Simulation summary

According to r2SCAN+rVV10, Sn-doped BaTiO3 perovskite (3 Sn replacing Ti per 8 f.u.) (one fully relaxed SQS supercell, Cm symmetry, apc ≤ bpc ≤ cpc) (remark: this method missed its lab check) has a soft-mode share of the ionic permittivity along a of 0.25.